compound & space group & case & functional & remark & result \\
\hline
lead cadmium telluride Pb4CdTe5 & - & (100) slab, roughly 8 Å in thickness, a {322} face of the cubic parent, outermost tellurium substituted with selenium & vdW-DF3-opt1 & - & ionization energy 4.8 eV \\
La4PbGeI4 & C2/m, monoclinic & - & PBE0 & - & theoretical band gap 1.1 eV \\
(010) MoCS surface & Cmc2_1, orthorhombic & 15.1 Å thick film & DFT-r2SCAN & - & density of states within about 0.2 eV of the Fermi level 0.463 states/eV per atom \\
Ba2Au2SnAs & P-6m2 & (11-20) surface, 4.6 Å film & DFT-r2SCAN & - & mean distance to the nearest neighbour 2.792 Å; distance between the film's outermost nuclei 3.310 Å; shortest distance between two atoms 2.489 Å \\
rhombohedral bismuth ferrite & R3c, rhombohedral & Au incorporated on the Fe sublattice, substituted fraction x = 1/8 & DFT-PBEsol & - & net spin moment of the cell 3 μB; largest spin moment on one atom 3.545 μB \\
titanium copper oxide Ti3Cu2O & P4_132, cubic & neutral O self-interstitial, 24-atom supercell & DFT-PBEsol & - & density of states within about 0.4 eV of the Fermi level 0.826 states/eV per atom \\
NdP5 & P21/m & - & DFT-PBEsol & - & net magnetic moment 0.5 μB/atom \\
Sn2SiGe3 & I-4m2, tetragonal & neutral Ge on the Sn site, 30-atom cell, chemical potentials of the pure elements & DFT-r2SCAN & - & formation energy -0.1 eV \\
TaCuAl2 intermetallic & P4/mmm, tetragonal & - & TASK & - & density of states within about 0.4 eV of the Fermi level 0.223 states/eV per atom \\
Au7Ag5 intermetallic & C2/m, monoclinic & Zn incorporated on the Ag sublattice (next to 5 Ag and 7 Au), substituted fraction x = 1/15 & MACE-MPA-0 (machine-learned potential) & - & substitution energy -0.2 eV \\
RuRh2 intermetallic & I4/mmm, tetragonal & (001) surface, 17.0 Å thick film & DFT (LDA) & doubtful: it includes the strain energy of another functional's geometry & surface energy 2.9 J/m2 \\
iron cobalt boride Fe7CoB4 & Amm2, orthorhombic & - & DFT-r2SCAN & - & lattice constant a 7.181 Å; lattice constant b 4.218 Å; lattice constant c 7.189 Å \\
TaV5W6 intermetallic & Immm, orthorhombic & - & DFT-HSE06 & doubtful: it includes the strain energy of another functional's geometry & formation energy -0.1 eV/atom \\
ZrVRh6 & P4/mmm & neutral Rh-on-V antisite, 32-atom cell & DFT-r2SCAN & - & mean outward shift of the defect site's first shell of neighbours 0.013 Å; largest shift of a host atom 0.020 Å \\
Ag3Cu7 & P4/mmm & - & DFT-HSE06 & doubtful: it includes the strain energy of another functional's geometry & formation energy 0.1 eV/atom \\
SrAu2Sn2 intermetallic & P2_1/m, monoclinic & (010) surface, 9.2 Å thick film & r2SCAN+SOC & - & density of states within about 0.2 eV of the Fermi level 0.477 states/eV per atom \\
ScCoPt2 intermetallic & P4/mmm, tetragonal & - & SOGGA11 & - & volume 15 Å³/atom \\
TiCu2Al intermetallic & Fm-3m, cubic & Ni incorporated on the Al sublattice, substituted fraction x = 1/8 & DFT (LDA) & - & density of states within about 0.4 eV of the Fermi level 0.435 states/eV per atom \\
lanthanum copper oxide La2Cu2O5 & Pbam, orthorhombic & (010) surface, 5.2 Å thick film & DFT-HSE06 & doubtful: it includes the strain energy of another functional's geometry & surface energy 0.5 J/m2 \\
La2Ni3IrSn4 intermetallic & C222, orthorhombic & Ga incorporated on the Sn sublattice (site 2 of 3), substituted fraction x = 1/12 & DFT-PBEsol & - & lattice constant a 6.235 Å; lattice constant b 6.238 Å; lattice constant c 10.26 Å; mean distance from the doped site to its 4 nearest neighbours 2.458 Å; change in volume per atom -1.144 % \\
Fe2Co3Ni3 & P-1 & Pt substituting for Fe, 1 in 8 & DFT-PBEsol & - & substitution energy -0.3 eV \\
potassium lead hafnium selenide K2PbHfSe4 & P2/m, monoclinic & neutral Se self-interstitial, 32-atom cell, chemical potentials of the pure elements & r2SCAN+rVV10 & - & formation energy 0.8 eV \\
Rb2OsF6 & Fm-3m & - & DFT-PBEsol & - & volume 18 Å³/atom \\
CoCuInBi intermetallic & Pmc2_1, orthorhombic & (010) surface, 16.4 Å thick film & vdW-DF2 & - & work function 4.3 eV \\